Calculated properties

With r2SCAN+rVV10, we obtain for a free-standing (011) film of 8 cation layers cut from monoclinic (P21/c) Hf0.5Zr0.5O2 (Hf and Zr in alternate planes, with 3 × (O replaced by 2 F) on each face per 38 Å² cell) (remark: not checked against measurements) a Δd_1,2/d_bulk (cation layers counted from the surface, average of both surfaces) of 4.4 %, a Δd_2,3/d_bulk (cation layers counted from the surface, average of both surfaces) of -2.8 %, a Δd_3,4/d_bulk (cation layers counted from the surface, average of both surfaces) of 5.7 % and a Δd_4,5/d_bulk (cation layers counted from the surface, average of both surfaces) of -3.2 %.
With r2SCAN+rVV10, we obtain for a free-standing α-PbO2-type (Pbcn) SnO2(110) slab with 4 cation layers (2 adsorbed HF per face per 39 Å² surface unit cell, indices based on a 4.7 × 5.7 × 5.2 Å unit cell) (remark: not checked against measurements) a Δd_1,2/d_bulk (cation layers counted from the surface, average of both surfaces) of -0.1 % and a Δd_2,3/d_bulk (cation layers counted from the surface, average of both surfaces) of -0.1 %.
With r2SCAN+rVV10, we obtain for a free-standing (010) film of 6 cation layers cut from brookite (Pbca) TiO2 (indexed on a 9.2 × 5.4 × 5.1 Å cell, with 5 H2O taken up on each face per 47 Å² cell) (remark: not checked against measurements) a Δd_1,2/d_bulk (cation layers counted from the surface, average of both surfaces) of 0.3 %, a Δd_2,3/d_bulk (cation layers counted from the surface, average of both surfaces) of 0.2 % and a Δd_3,4/d_bulk (cation layers counted from the surface, average of both surfaces) of 0.0 %.
Calculations on a vacuum-separated ZrO2 (210) slab containing 8 cation planes and constructed from the antipolar orthorhombic structure (space group Pbca) (3 adsorbed H2O per face per 74 Å² surface unit cell, indices based on a 10.1 × 5.3 × 5.1 Å unit cell) with r2SCAN+rVV10 (remark: not checked against measurements) yield a Δd_1,2/d_bulk (cation layers counted from the surface, average of both surfaces) of -2.6 %, a Δd_2,3/d_bulk (cation layers counted from the surface, average of both surfaces) of 1.1 %, a Δd_3,4/d_bulk (cation layers counted from the surface, average of both surfaces) of -0.5 % and a Δd_4,5/d_bulk (cation layers counted from the surface, average of both surfaces) of 0.5 %.
Calculations on a substrate-free film with 6 layers of cations cut parallel to (001) from a theta-phase Al2O3 crystal (C2/m) (indices in the a, b, c = 11.8, 2.9, 5.6 Å setting, adsorbate-free) with r2SCAN+rVV10 (remark: this method missed its lab check) yield a Δd_1,2/d_bulk (cation layers counted from the surface, average of both surfaces) of 1.0 %, a Δd_2,3/d_bulk (cation layers counted from the surface, average of both surfaces) of 1.9 % and a Δd_3,4/d_bulk (cation layers counted from the surface, average of both surfaces) of -0.3 %.
Calculations on a free-standing (001) film of 8 cation layers cut from tetragonal (P42/nmc) HfO2 (indexed on a 3.6 × 3.6 × 5.2 Å cell, with 2 × (O replaced by 2 F) on each face per 25 Å² cell) with r2SCAN+rVV10 (remark: not checked against measurements; it may have no barrier to the lower form; only metastable) yield a Δd_1,2/d_bulk (cation layers counted from the surface, average of both surfaces) of 7.5 %, a Δd_2,3/d_bulk (cation layers counted from the surface, average of both surfaces) of -1.1 %, a Δd_3,4/d_bulk (cation layers counted from the surface, average of both surfaces) of -0.7 % and a Δd_4,5/d_bulk (cation layers counted from the surface, average of both surfaces) of -0.5 %.